Within r2SCAN, Au at the bcc Mo Σ5 (310)[001] symmetric tilt GB (solute on the Mo site 2.1 Å away from the interface plane, boundary area of 0.78 nm² per solute atom) (remark: this method missed its lab check) is found to have a solute binding energy relative to a substitutional site in bulk Mo, negative if bound of -0.67 eV.